{"formula": "monoclinic ordered Ta0.5Nb0.5S0.25Se1.75", "sg": "Cm", "xc": "PBE+D3(BJ)", "lattice constant a [Å]": 11.80, "lattice constant b [Å]": 6.813, "lattice constant c [Å]": 6.581, "density [g/cm³]": 7.443, "mean distance to the nearest neighbour [Å]": 2.549, "β of the conventional cell [°]": 107.2}
{"formula": "trigonal Zn2PBr", "sg": "P3m1", "xc": "PET-MAD-S 1.6+D3(BJ) (machine-learned potential)", "energy of formation [eV/atom]": -0.5}
{"formula": "IrMn", "sg": "P4/mmm", "case": "(110) surface, 9.2 Å film", "xc": "GGA-PBEsol", "remark": "doubtful", "density of states within about 0.2 eV of the Fermi level [states/eV per atom]": 0.997, "spin polarisation near the Fermi level [%]": 3.08, "largest spin moment on one atom [μB]": 3.447}
{"formula": "1T-niobium disulfide", "case": "2D slab, 2 layers", "xc": "PBE+D3(BJ)", "work function [eV]": 5.4}